Simulation summary

* MgO (space group Fm-3m), Au on Mg's site, charge 0, spin 1/2, about D4h symmetry, nucleus: Mg with 6 O at 2.04 to 2.11 Å, 4.24 Å from the atom with the most spin, mean of 4 alike: DD-PBE0 on HSE06 geometries ²⁵Mg nuclear quadrupole coupling constant -1.52 MHz, Voronoi atomic spin population ρ 0.007 electrons